At the r2SCAN+rVV10 level, BaAuSbSe3 in No. 11 shows a computed least direct gap with spin-orbit coupling of 0.56 eV.
At the DFT-r2SCAN level, Ce3NS3 in No. 62 shows a density of 5.41 g/cm³.
According to DFT-r2SCAN, Pd2ZnAl6 in No. 12 has an interband ε2 (3 eV) of 14 and an interband ε2 (5 eV) of 6.7.
According to DFT-r2SCAN, Sc6Ge2AsS3 in C2/m has an interband ε2 (3 eV) of 9.6 and an interband ε2 (5 eV) of 7.0.
At the r2SCAN+U level, Ba3Fe2O7 in No. 139 shows a permittivity at 633 nm (ε1) of 3.1 and a permittivity at 633 nm (ε2) of 3.1.
At the DFT-r2SCAN level, Y4Ru3Au in No. 123 shows a unscreened plasma energy of free electrons of 4.50 eV, a least unscreened plasma energy over polarisations of 4.41 eV, a lowest plasmon of 11.46 eV, a plasmonic quality −ε1/ε2 at 633 nm of 0.39, a sunlight absorbed by an opaque piece of 40 % and a daylight through a 10 nm film of 36 %.
According to r2SCAN+U, V7(PO4)6 in P-1 has a net magnetic moment of 0.0 μB/atom.
At the r2SCAN+rVV10 level, Sr2EuS3 in No. 164 shows a net magnetic moment of 1.2 μB/atom.
At the r2SCAN+U level, CoAlF6 in No. 2 shows a hole mass (at 7° from b) of 5.5 m_e, a hole mass (at 6° from [10−1]) of 10 m_e and a hole mass (at 4° from [1−11]) of 30 m_e.
At the r2SCAN+U+rVV10 level, FeGa2Cl8 in No. 15 shows a nearest neighbours (Ga–Cl) of 2.13 Å and a nearest neighbours (Fe–Cl) of 2.50 Å.
At the r2SCAN+rVV10 level, Cs3Y2HfS6 in No. 12 shows a formation energy of -2.0 eV/atom.
According to DFT-r2SCAN, Mg4Cu2In3 in No. 12 has a formation energy of -0.1 eV/atom.
According to DFT-r2SCAN, Rh2VGe in No. 139 has an electrons per atom (filled shells, Rh 4d) of 8.3, a band centre from the Fermi level (filled shells, Rh 4d) of -3.19 eV, an electrons per atom (filled shells, V 3d) of 3.8, a band centre from the Fermi level (filled shells, V 3d) of -2.13 eV, an electrons per atom (filled shells, Ge 4s) of 1.4 and a band centre from the Fermi level (filled shells, Ge 4s) of -9.91 eV.
At the r2SCAN+rVV10 level, LaPdSb2 in No. 129 shows an interband ε2 (0.5 eV) of 82, an interband ε2 (0.75 eV) of 45, an interband ε2 (1 eV) of 32, an interband ε2 (1.25 eV) of 16, an interband ε2 (1.5 eV) of 12 and an interband ε2 (2 eV) of 9.6.
At the DFT-r2SCAN level, Ca3Ga2Si3 in No. 63 shows a mean interband ε2 from 800 to 2500 nm of 18.
At the DFT-r2SCAN level, SrCu2Ga in No. 59 shows a resistivity times mean free path along worst axis of 63.4 ×10⁻¹⁶ Ω m².